{"formula": "PdPtIn", "sg": "P21/m", "xc": "DFT (r2SCAN)", "permittivity at 633 nm (ε1)": -6.3, "permittivity at 633 nm (ε2)": 14}
{"formula": "MoCr2", "sg": "Fd-3m", "xc": "DFT (r2SCAN)", "permittivity at 633 nm (ε1)": 5.1, "permittivity at 633 nm (ε2)": 44}
{"formula": "monoclinic La4Ru3C5", "sg": "No. 12", "xc": "DFT (r2SCAN)", "permittivity at 633 nm (ε1)": 3.8, "permittivity at 633 nm (ε2)": 15}
{"formula": "monoclinic CaGa7", "sg": "No. 12", "xc": "DFT (r2SCAN)", "permittivity at 633 nm (ε1)": -18, "permittivity at 633 nm (ε2)": 45}